{"formula": "tetragonal ZnBeCdMgS4", "sg": "I-4, no. 82", "xc": "DFT-PBEsol", "atomic volume [Å3/atom]": 20}
{"formula": "tetragonal Sb4AlP5", "sg": "I-4m2, no. 119", "case": "cell parameters taken from In4AlP5", "xc": "DFT-HSE06", "calculated band-gap energy [eV]": 0.0}